Relaxed structures from a DFT study of these cases:
- an O vacancy with added H near the interface of SiO2 on the polar faces of GaN
- an O vacancy near the interface of SiO2 on the polar faces of GaN

They can include metastable forms and reference structures, such as a clean host or a free molecule. Learned potentials proposed many of the starting structures, and made any amorphous part.

A periodic cell (Ga79H7N75O72Si33, net moment 1 μB), relaxed in r2SCAN:
266
Lattice="11.4786 0 0 -0.4415 11.4701 0 0.483 -0.349 25.1699" pbc="T T T"
N 2.278 8.858 0.395
N 8.462 7.232 0.51
N 4.58 11.111 0.597
N 9.395 4.204 0.689
N 6.239 4.897 0.682
N 0.108 6.504 0.739
N 5.381 7.994 0.671
N 1.875 0.474 0.849
N 10.698 9.583 0.827
N 7.709 10.367 0.827
N 10.302 1.201 0.899
N 7.19 1.938 0.877
N 0.996 3.478 0.852
N 4.097 2.736 0.96
N 3.196 5.78 1.046
Ga 8.009 5.447 1.233
Ga 4.064 9.341 1.194
Ga 3.713 0.892 1.342
Ga 1.849 7.102 1.276
Ga 10.239 7.755 1.262
Ga 7.17 8.559 1.302
Ga 1.014 10.108 1.326
Ga 6.745 0.126 1.369
Ga 8.968 2.452 1.423
Ga 2.742 3.981 1.448
Ga 11.122 4.76 1.376
Ga 5.022 6.212 1.368
Ga 0.546 1.714 1.509
Ga 5.872 3.209 1.487
Ga 9.436 10.903 1.491
N 8.047 5.501 3.234
N 10.235 7.787 3.249
N 4.075 9.32 3.207
N 6.74 0.129 3.331
N 3.669 0.895 3.324
N 11.138 4.733 3.329
N 4.989 6.258 3.323
N 1.872 7.071 3.279
N 7.173 8.546 3.263
N 1.01 10.081 3.28
N 0.567 1.684 3.424
N 8.941 2.447 3.377
N 5.86 3.201 3.411
N 2.75 3.967 3.389
N 9.403 10.854 3.413
Ga 3.202 5.776 3.935
Ga 0.103 6.534 3.917
Ga 8.487 7.268 3.925
Ga 5.4 8.057 3.916
Ga 2.338 8.829 3.941
Ga 10.728 9.549 3.948
Ga 4.533 11.081 3.948
Ga 1.903 0.387 3.966
Ga 10.271 1.177 4.024
Ga 7.177 1.909 3.995
Ga 4.081 2.682 3.998
Ga 0.984 3.478 4.009
Ga 9.361 4.249 3.957
Ga 6.311 4.997 3.978
Ga 7.62 10.321 3.962
N 1.886 0.383 5.919
N 7.164 1.915 5.935
N 0.985 3.462 5.938
N 9.36 4.246 5.91
N 6.297 4.999 5.926
N 3.219 5.763 5.89
N 0.113 6.523 5.887
N 8.492 7.277 5.893
N 5.415 8.051 5.891
N 2.341 8.834 5.9
N 10.737 9.559 5.901
N 7.624 10.323 5.92
N 4.536 11.089 5.916
N 10.274 1.164 5.97
N 4.072 2.691 5.95
Ga 8.927 2.453 6.535
Ga 11.135 4.732 6.535
Ga 1.898 7.038 6.502
Ga 10.256 7.792 6.537
Ga 9.402 10.819 6.545
Ga 6.745 0.129 6.562
Ga 3.644 0.892 6.554
Ga 0.584 1.671 6.569
Ga 5.851 3.214 6.556
Ga 2.744 3.994 6.553
Ga 8.044 5.51 6.59
Ga 4.974 6.271 6.565
Ga 7.176 8.546 6.566
Ga 4.105 9.312 6.573
Ga 1.005 10.082 6.578
N 1.922 7.039 8.432
N 6.757 0.132 8.523
N 3.637 0.894 8.508
N 0.599 1.661 8.526
N 8.913 2.447 8.464
N 5.838 3.221 8.504
N 2.713 4.003 8.496
N 11.132 4.709 8.478
N 4.982 6.266 8.533
N 10.253 7.793 8.492
N 7.19 8.55 8.534
N 4.121 9.309 8.548
N 9.425 10.805 8.496
N 8.026 5.503 8.556
N 1.008 10.086 8.555
Ga 10.26 1.167 9.017
Ga 0.152 6.516 9
Ga 7.157 1.94 9.133
Ga 4.043 2.721 9.066
Ga 9.364 4.213 9.132
Ga 2.328 8.788 9.142
Ga 4.539 11.125 9.128
Ga 1.901 0.39 9.23
Ga 0.97 3.454 9.185
Ga 6.257 4.978 9.238
Ga 3.208 5.766 9.177
Ga 8.504 7.278 9.2
Ga 5.453 8.019 9.206
Ga 10.739 9.537 9.208
Ga 7.665 10.334 9.168
N 10.227 1.176 10.896
N 0.219 6.514 10.866
N 3.982 2.751 10.952
N 7.12 1.946 11.084
N 9.35 4.197 11.071
N 3.221 5.758 11.101
N 2.368 8.79 11.091
N 7.734 10.358 11.118
N 4.53 11.142 11.113
N 0.896 3.422 11.211
N 8.504 7.261 11.18
N 5.48 8.042 11.23
N 1.924 0.398 11.288
N 6.212 4.947 11.253
N 10.786 9.479 11.251
Ga 4.122 9.331 11.483
Ga 11.101 4.834 11.603
Ga 6.794 0.15 11.707
Ga 3.743 1.039 11.743
Ga 0.429 1.566 11.705
Ga 8.916 2.407 11.671
Ga 5.715 3.11 11.728
Ga 10.344 7.587 11.67
Ga 9.532 10.899 11.681
Ga 2.713 3.992 11.796
Ga 8.012 5.441 11.772
Ga 1.889 6.991 11.787
Ga 7.266 8.609 11.891
Ga 1.092 10.026 11.919
Ga 4.909 6.257 11.959
O 10.63 6.03 13.058
O 10.958 0.316 13.188
O 4.884 2.027 13.21
H 2.727 3.935 13.321
H 1.678 6.925 13.296
O 8.935 1.981 13.435
O 6.646 -0.17 13.45
O 8.179 5.298 13.563
O 7.404 8.929 13.686
O 1.486 9.763 13.662
O 4.806 6.349 13.787
Si 9.603 5.568 14.245
Si 9.823 0.918 14.256
Si 7.074 10.348 14.409
Si 4.965 2.406 14.814
O 8.5 11.111 14.755
O 6.069 3.616 14.874
O 3.183 8.067 14.905
Si 2.398 9.481 14.945
O 10.134 4.236 14.967
O 3.552 10.634 14.98
Si 3.946 6.657 15.121
O 3.514 2.898 15.328
O 2.828 5.476 15.338
O 9.631 6.816 15.278
O 10.586 1.669 15.469
O 0.983 3.497 15.679
O 6.109 10.228 15.721
O 5.434 1.187 15.758
Si 10.896 3.195 15.936
Si 2.498 4.006 15.931
O 7.386 5.817 16.039
Si 4.745 11.066 15.996
Si 6.789 4.29 16.165
O 1.538 9.539 16.3
Si 8.53 6.928 16.444
O 4.808 6.772 16.533
O 7.911 3.267 16.709
O 8.191 8.505 16.659
O 10.503 9.862 16.856
O 5.633 4.422 17.3
O 10.358 3.337 17.476
O 2.634 4.071 17.519
Si 0.496 9.567 17.505
Si 9.023 9.635 17.488
O 4.246 10.778 17.51
O 8.111 10.958 17.685
Si 5.286 5.917 17.851
O 9.129 6.457 17.872
Si 8.828 3.184 18.053
O 0.515 8.134 18.286
O 0.928 10.759 18.535
O 6.614 6.413 18.69
O 8.583 1.802 18.836
Si 2.76 4.84 18.915
O 4.069 5.801 18.903
Si 4.888 -0.206 19.044
Si 8.019 0.298 19.002
O 9.38 9.177 19.009
O 8.366 4.347 19.094
Si 8.149 5.957 19.068
O 6.429 0.252 19.166
O 1.468 5.775 19.194
O 4.001 1.131 19.295
Si 0.993 7.273 19.576
O 2.915 3.64 19.968
O 4.04 10.021 20.04
Si 1.204 -0.161 20.059
O 2.269 8.033 20.213
O 1.648 1.381 20.275
Si 3.13 2.076 20.294
O 8.159 11.057 20.345
Si 9.444 10.084 20.358
O 8.616 6.606 20.464
O 10.704 11.087 20.475
O 11.248 7.106 20.643
Si 2.864 9.344 20.947
O 1.688 10.446 21.063
Si 9.793 7.345 21.304
O 9.511 8.934 21.474
O 3.936 2.168 21.686
H 3.721 6.294 21.744
O 5.361 0.048 22.356
O 3.187 8.859 22.489
Si 4.834 1.484 22.827
O 9.695 6.752 22.832
O 5.119 4.649 23.047
Si 4.071 5.86 23.114
O 5.605 8.864 23.436
O 1.002 7.707 23.512
O 5.982 2.32 23.613
O 9.835 2.263 23.581
O 8.444 4.436 23.614
O 11.214 4.577 23.578
O 1.125 1.238 23.738
O 7.029 6.547 23.668
O 7.75 -0.278 23.776
O 8.311 8.649 23.797
Si 2.189 8.741 23.783
O 1.593 10.246 23.844
Ga 5.576 10.623 23.77
O 9.898 10.675 23.806
Ga 6.632 4.105 23.867
O 2.673 5.468 23.884
Si 8.555 7.071 23.938
O 3.702 1.028 23.965
Si 9.871 3.797 24.031
Ga 0.875 5.934 23.974
Ga 10.861 0.905 24.097
Si 5.649 7.411 24.052
Si 8.437 10.176 24.226
Si 2.3 0.309 24.265
H 7.637 1.568 25.02
H 1.478 3.056 25.001
H 11.121 9.345 24.979
H 4.669 2.421 25.115

A periodic cell (Ga79H7N75O72Si33, charge +3), relaxed in r2SCAN:
266
Lattice="11.4786 0 0 -0.4415 11.4701 0 0.483 -0.349 25.1699" pbc="T T T"
H 4.193 2.682 0.009
N 8.502 7.204 0.441
N 2.339 8.791 0.351
N 3.242 5.676 0.572
N 5.522 8.087 0.588
N 9.423 4.222 0.687
N 6.276 4.947 0.657
N 0.135 6.505 0.682
N 1.971 0.497 0.78
N 10.363 1.22 0.789
N 1.039 3.485 0.846
N 10.721 9.612 0.754
N 7.686 10.463 0.754
N 4.551 11.138 0.767
N 7.221 1.966 0.861
N 4.153 2.694 1.013
Ga 1.901 7.052 1.226
Ga 4.084 9.311 1.228
Ga 8.065 5.468 1.339
Ga 5.012 6.279 1.278
Ga 10.304 7.779 1.263
Ga 7.295 8.611 1.33
Ga 1.063 10.086 1.279
Ga 9.023 2.442 1.418
Ga 11.175 4.772 1.388
Ga 9.456 10.934 1.416
Ga 6.759 0.174 1.468
Ga 3.713 0.894 1.528
Ga 0.595 1.704 1.479
Ga 5.92 3.231 1.509
Ga 2.794 3.972 1.483
N 5.003 6.282 3.213
N 1.929 7.046 3.191
N 10.277 7.793 3.216
N 7.235 8.565 3.246
N 4.115 9.313 3.198
N 1.052 10.084 3.225
N 8.98 2.452 3.346
N 11.173 4.739 3.311
N 8.079 5.513 3.255
N 9.435 10.869 3.337
N 6.768 0.149 3.371
N 3.688 0.906 3.418
N 0.606 1.682 3.382
N 5.897 3.226 3.403
N 2.795 3.991 3.374
Ga 3.245 5.793 3.948
Ga 0.15 6.538 3.914
Ga 5.446 8.06 3.916
Ga 2.366 8.817 3.925
Ga 10.76 9.569 3.929
Ga 1.909 0.379 4.008
Ga 10.31 1.178 4.023
Ga 7.219 1.938 4.03
Ga 1.019 3.477 4.014
Ga 9.406 4.245 3.981
Ga 6.321 5.028 3.987
Ga 8.541 7.287 3.956
Ga 7.673 10.344 3.988
Ga 4.565 11.073 4.005
Ga 4.12 2.709 4.051
N 1.904 0.384 5.929
N 10.304 1.17 5.949
N 7.194 1.932 5.942
N 1.017 3.466 5.924
N 9.39 4.251 5.905
N 6.319 5.018 5.91
N 3.255 5.774 5.875
N 0.15 6.53 5.86
N 8.527 7.285 5.889
N 5.452 8.053 5.867
N 2.366 8.833 5.868
N 10.766 9.569 5.868
N 7.66 10.332 5.917
N 4.566 11.09 5.934
N 4.104 2.706 5.967
Ga 11.168 4.739 6.549
Ga 1.927 7.044 6.517
Ga 10.295 7.802 6.545
Ga 6.778 0.138 6.588
Ga 3.667 0.898 6.58
Ga 0.608 1.679 6.595
Ga 8.961 2.458 6.56
Ga 5.882 3.232 6.588
Ga 2.768 4.006 6.579
Ga 8.072 5.516 6.607
Ga 5.004 6.283 6.592
Ga 7.208 8.555 6.584
Ga 4.131 9.307 6.585
Ga 1.031 10.08 6.594
Ga 9.439 10.827 6.563
N 1.945 7.041 8.431
N 6.782 0.139 8.526
N 3.658 0.901 8.513
N 0.621 1.669 8.533
N 8.939 2.452 8.472
N 5.863 3.232 8.515
N 2.733 4.011 8.504
N 11.156 4.715 8.478
N 5.006 6.272 8.537
N 10.281 7.797 8.483
N 7.213 8.555 8.533
N 4.145 9.308 8.538
N 9.454 10.811 8.494
N 8.047 5.505 8.555
N 1.032 10.087 8.553
Ga 10.284 1.171 9.043
Ga 0.175 6.52 9.023
Ga 4.065 2.728 9.087
Ga 4.56 11.126 9.14
Ga 7.181 1.946 9.155
Ga 0.99 3.46 9.215
Ga 9.388 4.219 9.154
Ga 3.231 5.772 9.2
Ga 8.53 7.28 9.211
Ga 5.476 8.025 9.229
Ga 2.354 8.79 9.157
Ga 10.762 9.539 9.227
Ga 7.692 10.339 9.183
Ga 1.923 0.393 9.251
Ga 6.278 4.986 9.27
N 10.244 1.179 10.912
N 0.234 6.517 10.884
N 3.998 2.754 10.964
N 7.135 1.949 11.094
N 9.367 4.201 11.086
N 3.241 5.761 11.114
N 2.391 8.79 11.095
N 7.753 10.361 11.121
N 4.546 11.145 11.108
N 0.912 3.427 11.228
N 8.524 7.259 11.177
N 5.496 8.043 11.239
N 10.799 9.48 11.248
N 1.939 0.399 11.296
N 6.223 4.953 11.274
Ga 4.143 9.339 11.506
Ga 11.115 4.841 11.636
Ga 6.81 0.151 11.715
Ga 0.443 1.566 11.731
Ga 8.931 2.41 11.691
Ga 5.73 3.11 11.748
Ga 10.358 7.588 11.696
Ga 9.548 10.9 11.702
Ga 3.763 1.04 11.762
Ga 2.732 3.996 11.815
Ga 8.026 5.445 11.794
Ga 1.908 6.994 11.805
Ga 7.287 8.607 11.891
Ga 1.104 10.022 11.918
Ga 4.918 6.265 11.998
O 10.625 6.044 13.084
O 10.954 0.312 13.209
O 4.892 2.002 13.217
H 2.758 3.94 13.338
H 1.701 6.908 13.313
O 8.919 1.964 13.447
O 6.187 11.246 13.441
O 8.174 5.301 13.585
O 7.448 8.903 13.681
O 1.461 9.703 13.652
O 4.77 6.392 13.825
Si 9.808 0.906 14.276
Si 9.597 5.569 14.272
Si 7.078 10.312 14.401
Si 4.95 2.361 14.829
O 8.481 11.099 14.77
O 6.029 3.592 14.912
O 10.129 4.233 14.987
O 3.086 8.02 15.024
Si 2.351 9.456 14.954
O 3.538 10.578 14.952
Si 3.904 6.634 15.171
O 3.486 2.826 15.335
O 9.6 6.803 15.324
O 2.826 5.414 15.369
O 10.55 1.655 15.5
O 0.963 3.46 15.711
O 6.098 10.165 15.699
O 5.42 1.129 15.761
Si 2.486 3.943 15.941
Si 10.872 3.18 15.957
Si 4.737 11.002 15.96
O 7.333 5.806 16.082
Si 6.749 4.273 16.197
O 1.456 9.627 16.281
Si 8.479 6.917 16.467
O 4.753 6.734 16.602
O 7.887 3.266 16.736
O 8.113 8.487 16.688
O 10.389 9.896 16.835
O 5.607 4.387 17.354
Si 0.383 9.56 17.445
O 10.335 3.326 17.504
O 2.639 3.988 17.539
Si 8.924 9.645 17.487
O 4.249 10.684 17.485
O 7.98 10.945 17.709
Si 5.236 5.872 17.904
O 9.068 6.471 17.917
Si 8.806 3.178 18.071
O 0.381 8.076 18.141
O 0.804 10.684 18.563
O 6.551 6.365 18.788
O 8.534 1.798 18.861
Si 2.687 4.799 18.906
Si 4.81 -0.196 18.973
Si 7.916 0.32 19.005
O 4.023 5.727 18.98
O 9.318 9.212 19.02
O 3.871 1.134 19.096
O 8.352 4.331 19.14
O 1.379 5.732 19.135
Si 8.107 5.934 19.098
O 6.321 0.314 19.209
Si 0.919 7.257 19.422
O 2.252 8.029 19.934
O 2.797 3.607 20.009
Si 1.098 -0.24 20.074
O 3.95 10.128 20.103
Si 3.042 2.023 20.154
O 1.609 1.283 20.314
Si 9.336 10.126 20.361
O 8.035 11.072 20.367
O 8.593 6.571 20.524
O 10.596 11.123 20.53
O 11.229 7.206 20.588
Si 2.759 9.262 20.823
O 1.536 10.293 21.069
Si 9.771 7.423 21.239
O 4.011 1.986 21.492
O 9.382 8.97 21.488
O 3.098 8.573 22.295
H 4.919 5.715 22.383
O 9.786 6.905 22.835
Si 4.427 2.298 22.969
O 5.94 2.78 23.315
O 4.968 5.359 23.283
O 2.38 5.774 23.345
O 11.213 4.642 23.524
O 7.047 6.603 23.538
O 5.227 9.026 23.53
O 9.848 2.339 23.561
O 0.832 7.934 23.6
O 9.595 10.847 23.629
O 7.375 -0.136 23.726
O 4.096 0.78 23.733
O 1.269 1.147 23.658
O 8.577 4.756 23.681
Si 2.261 8.655 23.695
O 3.433 3.345 23.758
O 7.808 8.81 23.763
O 1.976 10.24 23.757
Ga 6.642 4.383 23.929
Ga 0.662 6.148 23.89
Si 8.675 6.492 23.897
Ga 10.923 0.925 24.001
Si 3.514 4.958 24.039
Ga 5.227 10.815 24.047
Si 9.973 3.829 24.085
Si 6.378 8.06 24.065
Si 8.172 10.364 24.147
Si 2.482 0.275 24.211
H 11.176 9.266 24.899
H 7.673 1.564 25.009
H 1.54 3.062 24.997

A periodic cell (Ga79H7N75O72Si33, charge +3), relaxed in r2SCAN:
266
Lattice="11.4786 0 0 -0.4415 11.4701 0 0.483 -0.349 25.1699" pbc="T T T"
H 4.198 2.7 0.004
N 8.508 7.232 0.446
N 2.337 8.809 0.362
N 3.181 5.708 0.573
N 5.511 8.108 0.56
N 9.422 4.243 0.683
N 6.277 4.98 0.653
N 0.12 6.531 0.675
N 7.675 10.489 0.746
N 1.961 0.501 0.766
N 10.353 1.236 0.781
N 1.025 3.496 0.836
N 10.715 9.633 0.755
N 4.542 11.163 0.765
N 7.212 1.993 0.858
N 4.14 2.724 1.008
Ga 1.885 7.072 1.242
Ga 4.092 9.334 1.223
Ga 8.049 5.484 1.333
Ga 4.998 6.3 1.255
Ga 10.284 7.805 1.282
Ga 7.277 8.632 1.31
Ga 1.053 10.107 1.294
Ga 9.014 2.463 1.41
Ga 11.167 4.785 1.385
Ga 9.441 10.955 1.413
Ga 6.751 0.202 1.462
Ga 3.706 0.92 1.522
Ga 0.585 1.716 1.468
Ga 5.914 3.268 1.492
Ga 2.775 3.995 1.473
N 4.99 6.301 3.2
N 1.914 7.065 3.195
N 10.27 7.811 3.224
N 7.226 8.582 3.233
N 4.108 9.331 3.193
N 1.044 10.101 3.229
N 8.975 2.469 3.34
N 11.167 4.758 3.306
N 8.074 5.531 3.253
N 9.427 10.885 3.334
N 6.761 0.168 3.366
N 3.679 0.924 3.412
N 0.599 1.697 3.373
N 5.889 3.245 3.394
N 2.785 4.008 3.367
Ga 3.238 5.809 3.943
Ga 0.14 6.553 3.92
Ga 5.438 8.074 3.908
Ga 2.361 8.834 3.926
Ga 10.751 9.588 3.933
Ga 1.903 0.399 4.007
Ga 10.302 1.195 4.018
Ga 7.21 1.958 4.022
Ga 4.115 2.728 4.042
Ga 1.013 3.492 4.009
Ga 9.398 4.263 3.977
Ga 6.311 5.046 3.976
Ga 8.528 7.304 3.952
Ga 7.663 10.359 3.981
Ga 4.558 11.091 3.999
N 1.898 0.397 5.927
N 10.298 1.182 5.945
N 7.188 1.945 5.935
N 1.01 3.477 5.919
N 9.385 4.263 5.902
N 6.312 5.031 5.903
N 3.247 5.787 5.871
N 0.143 6.542 5.863
N 8.52 7.298 5.886
N 5.445 8.065 5.861
N 2.36 8.845 5.867
N 10.76 9.582 5.869
N 7.654 10.344 5.911
N 4.559 11.102 5.929
N 4.097 2.719 5.96
Ga 11.162 4.749 6.548
Ga 1.922 7.055 6.516
Ga 10.287 7.814 6.544
Ga 6.772 0.151 6.581
Ga 3.662 0.911 6.576
Ga 0.601 1.691 6.593
Ga 8.955 2.47 6.556
Ga 5.876 3.245 6.582
Ga 2.763 4.018 6.574
Ga 8.065 5.528 6.601
Ga 4.998 6.295 6.587
Ga 7.201 8.567 6.581
Ga 4.126 9.319 6.581
Ga 1.025 10.092 6.592
Ga 9.431 10.839 6.56
N 1.939 7.049 8.431
N 6.777 0.146 8.52
N 3.653 0.909 8.509
N 0.617 1.676 8.53
N 8.934 2.459 8.468
N 5.858 3.239 8.511
N 2.729 4.019 8.5
N 11.151 4.722 8.477
N 5.001 6.279 8.533
N 10.276 7.804 8.482
N 7.207 8.562 8.53
N 4.14 9.315 8.535
N 9.448 10.818 8.492
N 8.043 5.512 8.55
N 1.028 10.094 8.551
Ga 10.279 1.179 9.04
Ga 0.169 6.527 9.023
Ga 4.061 2.735 9.084
Ga 4.556 11.133 9.135
Ga 1.919 0.4 9.249
Ga 7.176 1.952 9.151
Ga 0.986 3.468 9.212
Ga 9.383 4.226 9.152
Ga 3.227 5.779 9.197
Ga 8.525 7.286 9.208
Ga 5.471 8.031 9.226
Ga 2.35 8.797 9.155
Ga 10.758 9.546 9.225
Ga 7.687 10.347 9.18
Ga 6.274 4.993 9.265
N 10.242 1.182 10.91
N 0.229 6.519 10.885
N 3.995 2.757 10.962
N 7.132 1.95 11.091
N 9.362 4.202 11.085
N 3.238 5.764 11.111
N 2.387 8.793 11.093
N 7.749 10.362 11.118
N 4.543 11.147 11.102
N 0.908 3.431 11.225
N 8.52 7.26 11.173
N 5.491 8.044 11.238
N 10.796 9.482 11.246
N 1.936 0.4 11.297
N 6.22 4.955 11.27
Ga 4.139 9.342 11.502
Ga 11.111 4.843 11.637
Ga 6.806 0.152 11.716
Ga 0.441 1.569 11.727
Ga 8.927 2.41 11.689
Ga 5.728 3.112 11.743
Ga 10.353 7.591 11.694
Ga 9.544 10.902 11.697
Ga 3.761 1.041 11.758
Ga 2.729 3.999 11.81
Ga 8.023 5.447 11.793
Ga 1.904 6.996 11.803
Ga 7.283 8.607 11.886
Ga 1.1 10.022 11.921
Ga 4.915 6.264 11.998
O 10.62 6.038 13.088
O 10.949 0.305 13.205
O 4.896 1.983 13.209
H 2.759 3.942 13.333
H 1.701 6.902 13.31
O 8.908 1.949 13.442
O 6.178 11.224 13.438
O 8.167 5.301 13.584
O 7.45 8.89 13.678
O 1.464 9.685 13.653
O 4.775 6.369 13.827
Si 9.8 0.893 14.271
Si 9.591 5.557 14.274
Si 7.076 10.297 14.398
Si 4.946 2.332 14.824
O 8.477 11.087 14.767
O 6.026 3.562 14.918
O 10.112 4.212 14.983
O 3.087 7.988 15.024
Si 2.351 9.424 14.955
O 3.537 10.546 14.963
Si 3.911 6.606 15.176
O 3.473 2.792 15.308
O 9.601 6.777 15.344
O 2.832 5.386 15.372
O 10.542 1.638 15.497
O 0.951 3.448 15.693
O 6.102 10.146 15.7
O 5.407 1.101 15.764
Si 2.48 3.91 15.924
Si 10.861 3.162 15.953
Si 4.736 10.973 15.968
O 7.34 5.766 16.095
Si 6.749 4.235 16.206
O 1.453 9.585 16.282
Si 8.48 6.88 16.487
O 4.761 6.702 16.608
O 7.882 3.223 16.744
O 8.111 8.45 16.705
O 10.391 9.858 16.852
O 5.606 4.35 17.361
O 10.33 3.3 17.504
O 2.638 3.924 17.522
Si 0.387 9.519 17.452
Si 8.926 9.605 17.503
O 4.258 10.64 17.496
O 7.987 10.906 17.725
Si 5.235 5.834 17.913
O 9.065 6.439 17.941
Si 8.803 3.141 18.078
O 0.385 8.031 18.146
O 0.824 10.631 18.576
O 6.549 6.326 18.802
O 8.529 1.76 18.869
Si 2.682 4.734 18.887
Si 4.818 -0.257 18.99
Si 7.923 0.278 19.023
O 4.003 5.676 18.964
O 9.323 9.169 19.035
O 3.885 1.075 19.117
O 8.351 4.292 19.149
O 1.363 5.662 19.117
Si 8.104 5.894 19.122
O 6.33 0.245 19.237
Si 0.924 7.191 19.407
O 2.279 7.926 19.926
O 2.766 3.543 19.991
O 3.945 10.055 20.115
Si 0.679 11.155 20.096
Si 3.059 1.971 20.171
O 1.65 1.193 20.368
Si 9.35 10.086 20.374
O 8.054 11.037 20.384
O 8.621 6.523 20.55
O 10.614 11.076 20.539
O 11.26 7.151 20.604
Si 2.768 9.163 20.822
O 1.524 10.165 21.075
Si 9.799 7.384 21.248
O 4.038 1.986 21.494
O 9.41 8.928 21.499
O 3.073 8.403 22.294
H 2.709 6.397 22.53
O 9.859 6.902 22.873
Si 4.437 2.354 22.967
O 5.939 2.802 23.347
O 2.427 5.815 23.268
O 5.035 5.43 23.365
O 9.873 2.364 23.544
O 11.264 4.635 23.537
O 7.1 6.654 23.514
O 5.191 9.061 23.524
O 1.264 1.101 23.633
O 0.874 7.973 23.613
O 9.576 10.869 23.616
O 7.358 -0.083 23.73
O 3.398 3.403 23.717
O 8.599 4.785 23.688
Si 2.316 8.681 23.733
O 7.768 8.87 23.737
O 2.186 10.275 23.69
O 4.102 0.852 23.759
Ga 6.555 4.492 23.892
Ga 0.538 6.224 23.911
Si 8.694 6.497 23.905
Ga 10.918 0.936 23.994
Si 3.668 4.992 24.025
Si 6.357 8.076 24.021
Ga 5.213 10.855 24.043
Si 9.977 3.85 24.081
Si 8.148 10.405 24.139
Si 2.514 0.298 24.201
H 11.16 9.288 24.901
H 7.656 1.6 25.005
H 1.535 3.091 24.986
